Computed values

1. Fe2Al3Ga [C2]: r2SCAN (remark: without LO-TO splitting) highest optical phonon frequency at Γ 494 1/cm
2. tetragonal Ag$_2$GaBS$_4$ [I$\bar{4}$, no. 82]: r2SCAN (remark: without LO-TO splitting) highest optical phonon frequency at Γ 603 1/cm
3. SrPbCu2As2 [P-3m1]: PBEsol (remark: without LO-TO splitting) highest optical phonon frequency at Γ 211 1/cm
4. rhombohedral Mg$_2$AlIn$_3$O$_8$ [R$\bar{3}$m, no. 166]: r2SCAN (remark: without LO-TO splitting) highest optical phonon frequency at Γ 640 1/cm